Calculations on Sb substituting for Te in MoReS3Te [P3m1] (1 in 4) with PET-OMat-S (machine-learned potential) (remark: doubtful: it includes the strain energy of another functional's geometry) yield a substitution energy of -0.22 eV. Calculations on Bi substituting for Cd (site 2 of 2) in CdAlGaS4 [P2] (1 in 4) with PW91 (remark: doubtful) yield a net spin moment of the cell of 0.175 μB and a largest spin moment on one atom of 0.043 μB. Calculations on Sn₂PbS₂Se [Cmcm, #63] with MACE-MPA-0 (machine-learned potential) (remark: doubtful: the cell and its end members may not have kept one structure) yield an energy of mixing from Pb3S2Se and Sn3S2Se in the I4/mmm structure of -0.202 meV/atom. Calculations on TaNiAl₂ [I-4m2, #119] with revPBE yield a density of states within about 0.2 eV of the Fermi level of 0.751 states/eV per atom and a mean Fermi velocity of 3.214 10⁵ m/s. With revPBE, we obtain for PtFeCo₅Ni [Immm, #71] a density of states within about 0.4 eV of the Fermi level of 1.047 states/eV per atom, a spin polarisation near the Fermi level of -59.43 % and a largest spin moment on one atom of 2.811 μB. With PET-OMat-S (machine-learned potential), we obtain for an AuIn₄(100) slab [C2/m, #12] (9.2-Å-thick slab) a surface energy of 0.35 J/m². With r²SCAN, we obtain for a B2 AuZn(110) slab [Pm-3m, #221] (9.0-Å-thick slab) a density of states within about 0.2 eV of the Fermi level of 0.236 states/eV per atom. With r2SCAN+rVV10, we obtain for Hf₄Nb₂C₃N₃ [Pm, #6] (remark: doubtful: it includes the strain energy of another functional's geometry) an energy of formation of -1.48 eV per atom. With LDA, we obtain for an ordered Mg₀.₂Zn₀.₈S(100) slab [Imm2, #44] (3.8-Å-thick slab) an electron affinity of 3.16 eV. Calculations on O replacing N (site 2 of 3) in ordered Sc₀.₈In₀.₂N [R-3m, #166] (dopant: O, 6.67%) with r²SCAN yield a calculated widest gap near the Fermi level of 1.007 eV and a calculated gap between filled and empty levels of 0.000 eV. With SevenNet-l3i5 (machine-learned potential), we obtain for a 2D slab of ordered GeSe₀.₇₅S₀.₂₅ a highest zone-centre vibration of the computed cell of 258.9 cm⁻¹ and an energy of mixing from GeSe and GeS as such sheets of 0.725 meV/atom. With r²SCAN, we obtain for a neutral Li-on-Mn antisite in Li2MgMn3O8 [R-3m] (28-atom cell) a net spin moment of the cell of 12 μB and a largest spin moment on one atom of 2.898 μB.